{"compound": "Sc4PAsBi2", "space_group": "Imma, #74", "system": "C2/m chemical order, 62% hetero-pairs", "method": "MS0", "remark": "doubtful: it includes the strain energy of another functional's geometry", "energy relative to the P2/m order with 46% unlike pairs [meV/atom]": 43.86}
{"compound": "Sr2HfZrP4", "space_group": "Imma", "method": "DFT (PBEsol)", "energy relative to the P2/m order with 46% unlike pairs [meV/atom]": 139.5}